Q: What does r2SCAN give for FeCo$_{3}$Pd$_{3}$ (Imm2) (P = 4 GPa) (remark: doubtful: it relaxed to a cell whose proportions differ from the given one's by over 8%)?
A: The calculated electronic band gap is 0.0 eV.